Simulation summary

Calculations on the reaction O-H* + SiH3Cl → O-SiH2Cl* + H2 on methylated amorphous SiO2 with 2.8 × 10¹⁴ Si-CH3/cm² and 1.4 × 10¹⁴ OH/cm² (SiOCH model) (slab cell with a surface area of 1.45 nm²) with r2SCAN+rVV10 (remark: this method missed its lab check on barriers; one patch of a glass that a learned potential made; the slab may have a lower form) yield an activation energy from the adsorbed state of 1.49 eV and an ETS relative to the separated reactants of 1.07 eV.
With LAK on r2SCAN geometries, we obtain for a Zn atom (bonded to 4 O; 2.43 Å from the defect) at interstitial H (charge +1; as a hydroxyl; nearest metals Ga at 2.4 Å, Zn at 2.4 Å, Zn at 2.5 Å, Zn at 2.8 Å and Ga at 2.9 Å) in glassy InGaZnO4 (remark: such values missed their lab check; a learned potential made the glass) a ⁶⁷Zn quadrupole coupling C_Q (eQV_zz/h) of -22.7 MHz.